Cu3Au-type NbIr3 was studied in LDA, where its density of states within about 0.4 eV of the Fermi energy equals 0.423 states/eV per atom.
Within PBE, the Li-Mg compound Li7Mg (P-6m2) is found to have a density of states within about 0.4 eV of the Fermi energy of 0.453 states/eV per atom, a highest zone-center phonon frequency of the computed cell of 347.9 cm-1 and a ΔH_mix from the P63/mmc end members Mg and Li of -15.59 meV/atom.